Q: What does hybrid DFT (HSE06) give for orthorhombic Co3Fe3Cu2 (space group Cmmm) (remark: doubtful: the cell isn't fully relaxed)?
A: The density of electronic states g(E) within roughly 0.2 eV on either side of the Fermi level is 0.353 states/eV per atom, the spin polarization near the Fermi level is -45.97 % and the maximum local spin moment is 3.367 Bohr magnetons.